Calculated properties

H migration along the hcp Ti (101̄1)[12̄10] symmetric tilt GB was studied in PBEsol (remark: the same calculation in r2SCAN missed its lab check), where its diffusion barrier of interstitial H along [12̄10] equals 0.42 eV and its diffusion barrier of interstitial H along [101̄2̄] equals 0.55 eV.
Within LDA on r²SCAN+rVV10 geometries, a vacuum-separated ZrO₂ (101) slab containing 6 cation planes and constructed from the tetragonal structure (space group P42/nmc) (indexed on a 3.6 × 3.6 × 5.2 Å cell, with 2 H2O taken up on each face, doped with 2 Al for Zr and 1 O vacancy per 45 Å² cell, dopants in the outermost cation layer) (remark: not checked against measurements; includes a lasting rearrangement of the host) is found to have an Al incorporation energy with corundum as the source and monoclinic ZrO₂ as the sink of 0.112 eV per Al.
Within all-electron r²SCAN ΔSCF on r²SCAN+rVV10 geometries, an F atom (bonded to P; one of 3 alike) of gaseous phosphorus trifluoride (PF3) (isolated-molecule calculation) is found to have a chemical shift ΔE_b of the fluorine 1s binding energy relative to fluorine bonded to hydrogen in HF vapour of -0.23 eV.
A gold–antimony defect pair (Au_Si–Sb_Si) in diamond cubic Si (charge +1, spin 1/2, about Cs symmetry, nucleus: Si with 3 Si at 2.31 to 2.40 Å and 1 Au at 2.41 Å, 4.02 Å from the atom with the most spin, mean of 2 alike) was studied in HSE06 (remark: the ground state is unsure; the isotropic part lacks core polarization), where its ²⁹Si A-tensor principal component of least magnitude equals -3.15 MHz, its ²⁹Si hyperfine parameter A_2 (principal values ordered by magnitude) equals -4.57 MHz and its ²⁹Si principal hyperfine coupling constant of largest magnitude equals -23.8 MHz.